Formula & Case & Functional & Remark & Result \\
\hline
β-Si3N4(0001) with 6.0 OH and 6.0 NH per nm² & reaction Ru(tmm)(CO)3 → Ru(tmm)(CO)2* + CO (Ru(tmm)(CO)3 = tricarbonyl(trimethylenemethane)ruthenium), 1.50 nm² cell & optB88-vdW//r2SCAN+rVV10 & r2SCAN+rVV10 missed its lab check on barriers; the slab has a lower form & activation barrier (from the adsorbed state) 1.64 eV; transition-state energy (relative to the separated reactants) 0.94 eV \\
Si(100)-(2×1) with two H per dimer, one on each dimer atom & reaction Si-H* + SiH2I2 → Si-SiH2I* + HI, lateral cell area: 1.18 nm² & HSE06-D3(BJ)//r2SCAN+rVV10 & r2SCAN+rVV10 missed its lab check on barriers; other bonds change too; the saddle may be that of another motion & activation barrier (from the adsorbed state) 1.54 eV; transition-state energy (relative to the separated reactants) 0.91 eV; largest barrier from a minimum on the path itself 1.62 eV \\
model SiOCH: methylated a-SiO$_2$, 2.8 Si-CH$_3$ nm⁻², 1.4 OH nm⁻² & reaction O-H* + Ru(acac)3 → O-Ru(acac)2* + Hacac (Ru(acac)3 = tris(acetylacetonato)ruthenium) at a full inhibitor layer of bis(dimethylamino)dimethylsilane (bound by SiMe2(NMe2)2 + H* → SiC4H12N* + C2H7N; 0.7 per nm²), lateral cell area: 1.45 nm² & optB88-vdW//r2SCAN+rVV10 & not checked against measurements; crowded by its periodic images; one patch of a glass that a learned potential made; the slab may have a lower form & activation barrier (from the adsorbed state) 2.49 eV \\
otherwise H-covered Si0.5Ge0.5(001)-2×1, strained to the lattice of Si (−2.0%) & reaction SiH2Cl2(g) → SiH2Cl* + Cl* (dissociative adsorption; SiH2Cl goes to the Ge atom and Cl to the Si atom) at the two atoms of one dimer (bare Si and bare Ge), 2.36 nm² cell & HSE06-D3(BJ)//r2SCAN+rVV10 & r2SCAN+rVV10 missed its lab check on barriers; a barrierless path may exist; one random arrangement of the alloy & activation barrier (from the adsorbed state) 0.15 eV; transition-state energy (relative to the separated reactants) -0.39 eV; reverse barrier 1.89 eV; overall barrier (largest rise from any state to a later one) 0.15 eV \\
hydroxylated monoclinic HfO$_2$(001) with 7.6 bridging OH/nm² & reaction O-H* + O-HfCl3* → (O)2HfCl2* + HCl (later ligand exchange; following O-H* + HfCl4 → O-HfCl3* + HCl; the grafted Hf is bonded to two O and one OH of the surface; one surface proton has also moved), 1.06 nm² slab cell & RPBE//r2SCAN+rVV10 & r2SCAN+rVV10 missed its lab check on barriers; may be largely strain; the saddle may be that of another motion & activation barrier 0.92 eV; reverse barrier (from an intermediate) 0.74 eV; overall barrier (largest rise from any state to a later one, desorption included) 0.93 eV \\
Ge(110), with one H on each top Ge atom & etch step (*Ge)(*GeH)2GeF + HF(g) + HF(g) → (*Ge)(*GeH)GeF2 + *GeH2 + HF(g) (HF breaking the Ge-Ge chain bond, with a second HF as the proton's relay), 1.36 nm² cell & rev-vdW-DF2//r2SCAN+rVV10 & r2SCAN+rVV10 missed its lab check on barriers & activation barrier (from the adsorbed state) 2.13 eV; transition-state energy (relative to the separated reactants) 1.29 eV; reverse barrier (from the adsorbed products) 1.12 eV \\